revPBE predicts that ordered Ge₀.₇₅Si₀.₂₅ [P-4m2] has a ΔEf of 0.0 eV atom⁻¹. PBEsol+D3 gives a sheet of Bi2InSbSe6 (remark: doubtful: it includes the strain energy of another functional's geometry) a ΔEf of -0.3 eV atom⁻¹. DFT-PBEsol gives CrMoC2 [P4/mmm] a ΔEf of 0.1 eV atom⁻¹. MACE-MPA-0 (machine-learned potential) gives the Fe-Co-Pt-Ni compound Fe₄CoPtNi₄ [Pm] a ΔEf of 0.0 eV atom⁻¹.